DFT results

tin diffusion along the coincidence-site-lattice interface between rhodium (111) and titanium-terminated TiN(111), matched at 16:13 surface cells, rotated by 13.9°, TiN strained by -0.4% and -0.4% by RPBE (remark: the same calculation in r2SCAN missed its lab check; an idealized interface; metastable, as the host can rebuild around the defect) → segregation energy relative to the most stable site in bulk Rh (negative = favourable) -0.22 eV
hydroxylated monoclinic HfO2(-111), with 2.3 terminal OH, 2.3 bridging OH and 2.3 H2O per nm², reaction O-H* + ZnEt2 → O-ZnEt* + C2H6 (first ligand exchange), 1.31 nm² cell by ωB97M-V//r²SCAN+rVV10 (remark: not checked against measurements; other bonds change too) → ΔE_rxn from the separated reactants to the separated products -1.37 eV, energy of reaction from isolated reactants to adsorbed products, before any product desorbs -1.69 eV, desorption energy of the gas-phase product 0.32 eV
anatase TiO2 (101) (bulk I41/amd, free-standing slab, 6 cation layers), 2×1 cell, bare, doped with 1 Be for Ti and 1 O vacancy per 39 Å² cell, dopants in the second cation layer by one-shot HSE06 on r²SCAN+rVV10 orbitals and geometries (remark: not checked against measurements; one-shot gaps come out too wide in this compound; the k-mesh can miss a band edge) → electron affinity (EA) at the face closest to the dopants 4.77 eV, EEA at the face opposite the dopant side 4.20 eV, computed energy gap (counting any surface states) 3.88 eV
4H-SiC, boron-phosphorus pair (B_C–P_C), 4H polytype, charge +1, spin 1/2, on the quasi-cubic site of C and the quasi-cubic site of C, about C1 symmetry, nucleus: Si with 4 C at 1.88 to 1.90 Å, 4.76 Å from the atom with the most spin by HSE06 → atomic spin population (Voronoi partitioning) 0.014 electrons, s-orbital spin population in the atom's PAW sphere 0.001 electrons, p-orbital spin population in the atom's PAW sphere 0.007 electrons, Nd↑ − Nd↓ in the atom's PAW sphere 0.003 electrons
amorphous phase of In-Ga-Zn-O with 1:1:4 cation stoichiometry, Zn atom (bonded to 4 O; 2.60 Å from the defect) at an O vacancy holding two H (charge 0; as two H on metals; the missing O was bonded to 1 In, 1 Ga and 2 Zn; nearest metals Ga at 1.8 Å, Zn at 2.1 Å, In at 2.4 Å, Zn at 2.6 Å and Ga at 3.3 Å) by HSE06 on r²SCAN geometries (remark: such values missed their lab check; a learned potential made the glass) → ⁶⁷Zn quadrupole coupling constant (C_Q) -19.2 MHz
Ru (space group Fm-3m, no. 225), under a constant hydrostatic pressure of 4 GPa, in tension along [100], other stresses relaxed, stress and strain counted from the hydrostatic state by RPBE (remark: past the first instability in r2SCAN) → tensile Cauchy stress σ at a strain of 22.5% 46.7 GPa, tensile Cauchy stress σ at a strain of 25% 46.5 GPa, tensile Cauchy stress σ at a strain of 27.5% 46.3 GPa, tensile Cauchy stress σ at a strain of 30% 45.9 GPa, tensile Cauchy stress σ at a strain of 32.5% 44.5 GPa
Au_Si–H complex near the Si(001)/Si4O5N2 interface, 3.4 Å into the Si from interface 1 by HISS (remark: one site in one model; not checked against measurements) → (+1/0) charge transition level above the Si VBM 0.13 eV, (0/-1) charge transition level above the Si VBM 0.89 eV
amorphous phase of In-Ga-Zn-O with 1:3:2 cation stoichiometry, Ga atom (bonded to 4 O; 3.16 Å from the defect) at an O vacancy holding one H (charge -1; as H on metal; the missing O was bonded to 2 Ga and 1 Zn; nearest metals Ga at 1.6 Å, Zn at 1.7 Å, Ga at 1.9 Å, Ga at 2.9 Å and Zn at 3.4 Å) by r²SCAN (remark: not checked against measurements; a learned potential made the glass; it may ionize in a larger cell; metals trap two of the electrons, and in HSE06 such forms are almost never as stable as charge +1; without the cell's charged background, about 0.2 eV higher per unit of positive charge; with the core hole its sign may differ) → Ga 1s XPS binding energy shift (initial-state approximation) referenced to the mean of all Ga sites in the defect-free film 0.08 eV, initial-state Ga 1s core-level binding energy shift relative to the same atom in the defect-free structure -0.01 eV